At the PBEsol+DMFT level, CuF3 (R-3c) (+1.2% biaxial strain in the (10-10) plane) shows a computed bandgap energy of 3.91 eV.
According to rigid-ion Morse (force field), Ba2CaO3 (Immm) has an average volume per atom of 18.2 Å^3/atom.